compound & space group & method & result \\
\hline
Y3ScAg6 & Amm2 & PBEsol & bulk modulus 85 GPa \\
HfZrNb$_{2}$Si$_{2}$ & I4mm & LDA (VWN) & density of states within about 0.2 eV of the Fermi level 0.490 states/eV per atom \\